Calculated properties

## tetragonal PdBe$_{12}$ (I4/mmm), r2SCAN-optimized geometry
r2SCAN + SOC results
(ρ₀λ)_a, constant mean free path: 24.9 ×10⁻¹⁶ Ω m²
c-axis ρ₀λ figure of merit in the constant-mean-free-path approximation: 15.8 ×10⁻¹⁶ Ω m²
ρλ product (constant mean free path, from the direction-averaged conductivity): 20.9 ×10⁻¹⁶ Ω m²

## orthorhombic Sr$_2$Bi$_3$ (Pnna), r2SCAN-relaxed structure, c < b < a
LAK results
remark: without dispersion, so weakly bound layers or chains may lie too far apart
(ρ₀λ)_a, constant mean free path: 145 ×10⁻¹⁶ Ω m²
(ρ₀λ)_b, constant mean free path: 29.5 ×10⁻¹⁶ Ω m²
c-axis ρ₀λ figure of merit in the constant-mean-free-path approximation: 32.2 ×10⁻¹⁶ Ω m²
ρλ product (constant mean free path, from the direction-averaged conductivity): 41.7 ×10⁻¹⁶ Ω m²

## trigonal ZrCu$_2$P$_2$ (P-3m1), r2SCAN-optimized geometry
DFT (PBEsol) results
(ρ₀λ)_a, constant mean free path: 43.1 ×10⁻¹⁶ Ω m²
c-axis ρ₀λ figure of merit in the constant-mean-free-path approximation: 26.6 ×10⁻¹⁶ Ω m²
ρλ product (constant mean free path, from the direction-averaged conductivity): 35.7 ×10⁻¹⁶ Ω m²

## hexagonal ScAuSi (P-6m2), r2SCAN-optimized geometry
r2SCAN + SOC results
(ρ₀λ)_a, constant mean free path: 108 ×10⁻¹⁶ Ω m²
c-axis ρ₀λ figure of merit in the constant-mean-free-path approximation: 115 ×10⁻¹⁶ Ω m²
ρλ product (constant mean free path, from the direction-averaged conductivity): 110 ×10⁻¹⁶ Ω m²

## orthorhombic KGa (Pnma), structure optimized with r2SCAN, axes chosen so that a > c > b
DFT (PBEsol) results
(ρ₀λ)_a, constant mean free path: 255 ×10⁻¹⁶ Ω m²
(ρ₀λ)_b, constant mean free path: 19.4 ×10⁻¹⁶ Ω m²
c-axis ρ₀λ figure of merit in the constant-mean-free-path approximation: 239 ×10⁻¹⁶ Ω m²
ρλ product (constant mean free path, from the direction-averaged conductivity): 50.2 ×10⁻¹⁶ Ω m²

## CrB-type HfAl
DFT (PBEsol) results
remark: not checked against measurements
(ρ₀λ)_a, constant mean free path: 7.07 ×10⁻¹⁶ Ω m²
(ρ₀λ)_b, constant mean free path: 21.2 ×10⁻¹⁶ Ω m²
c-axis ρ₀λ figure of merit in the constant-mean-free-path approximation: 19.8 ×10⁻¹⁶ Ω m²
product of bulk resistivity and electron mean free path, averaged over current directions, with constant mean free path: 12.5 ×10⁻¹⁶ Ω m²

## tetragonal Ru$_2$Al$_3$ (I4/mmm), r2SCAN-optimized geometry
DFT (PBEsol) results
(ρ₀λ)_a, constant mean free path: 13.7 ×10⁻¹⁶ Ω m²
c-axis ρ₀λ figure of merit in the constant-mean-free-path approximation: 31.0 ×10⁻¹⁶ Ω m²
ρλ product (constant mean free path, from the direction-averaged conductivity): 16.8 ×10⁻¹⁶ Ω m²

## YNi4B (P6/mmm), r2SCAN structure
LAK results
(ρ₀λ)_a, constant mean free path: 24.3 ×10⁻¹⁶ Ω m²
c-axis ρ₀λ figure of merit in the constant-mean-free-path approximation: 9.29 ×10⁻¹⁶ Ω m²
ρλ product (constant mean free path, from the direction-averaged conductivity): 15.8 ×10⁻¹⁶ Ω m²

## L10 PdZn (P4/mmm)
RPBE results
remark: not checked against measurements
(ρ₀λ)_a, constant mean free path: 15.3 ×10⁻¹⁶ Ω m²
c-axis ρ₀λ figure of merit in the constant-mean-free-path approximation: 7.63 ×10⁻¹⁶ Ω m²
product of bulk resistivity and electron mean free path, averaged over current directions, with constant mean free path: 11.5 ×10⁻¹⁶ Ω m²

## low-temperature triclinic IrTe$_2$, r2SCAN-relaxed structure, a < b < c
LAK results
remark: without dispersion, so weakly bound layers or chains may lie too far apart
ρλ product (constant mean free path, from the direction-averaged conductivity): 29.2 ×10⁻¹⁶ Ω m²

## orthorhombic NiGe$_2$ (Cmce), r2SCAN-relaxed structure, c < b < a
hybrid DFT (HSE06) results
(ρ₀λ)_a, constant mean free path: 20.4 ×10⁻¹⁶ Ω m²
(ρ₀λ)_b, constant mean free path: 10.4 ×10⁻¹⁶ Ω m²
c-axis ρ₀λ figure of merit in the constant-mean-free-path approximation: 10.3 ×10⁻¹⁶ Ω m²
ρλ product (constant mean free path, from the direction-averaged conductivity): 12.4 ×10⁻¹⁶ Ω m²

## rhombohedral KCu$_4$Sb$_2$ (R-3m), r2SCAN-optimized geometry
r2SCAN + SOC results
(ρ₀λ)_a, constant mean free path: 15.4 ×10⁻¹⁶ Ω m²
c-axis ρ₀λ figure of merit in the constant-mean-free-path approximation: 2800 ×10⁻¹⁶ Ω m²
ρλ product (constant mean free path, from the direction-averaged conductivity): 23.0 ×10⁻¹⁶ Ω m²

## tetragonal LaOs$_2$Si$_2$ (I4/mmm)
RPBE results
remark: not checked against measurements
(ρ₀λ)_a, constant mean free path: 20.5 ×10⁻¹⁶ Ω m²
c-axis ρ₀λ figure of merit in the constant-mean-free-path approximation: 9.96 ×10⁻¹⁶ Ω m²
product of bulk resistivity and electron mean free path, averaged over current directions, with constant mean free path: 15.2 ×10⁻¹⁶ Ω m²

## C14 LaOs$_2$, r2SCAN-optimized geometry
DFT (r2SCAN) results
(ρ₀λ)_a, constant mean free path: 11.8 ×10⁻¹⁶ Ω m²
c-axis ρ₀λ figure of merit in the constant-mean-free-path approximation: 13.3 ×10⁻¹⁶ Ω m²
ρλ product (constant mean free path, from the direction-averaged conductivity): 12.2 ×10⁻¹⁶ Ω m²

## HfRh3 (Pm-3m), r2SCAN structure
DFT (r2SCAN) results
ρ₀λ product (constant mean free path approximation): 7.42 ×10⁻¹⁶ Ω m²

## tetragonal CaCu$_2$Si$_2$ (I4/mmm)
DFT (r2SCAN) results
remark: not checked against measurements
(ρ₀λ)_a, constant mean free path: 14.0 ×10⁻¹⁶ Ω m²
c-axis ρ₀λ figure of merit in the constant-mean-free-path approximation: 9.88 ×10⁻¹⁶ Ω m²
product of bulk resistivity and electron mean free path, averaged over current directions, with constant mean free path: 12.3 ×10⁻¹⁶ Ω m²